Calculated properties

Task: estimate the optB86b-vdW result for monoclinic Zn3CdSe2STe [Cm, no. 8] (remark: doubtful: it includes the strain energy of another functional's geometry).
Answer: mixing energy relative to CdZn3S3Te and CdZn3Se3Te in the Cm structure 2.484 meV/atom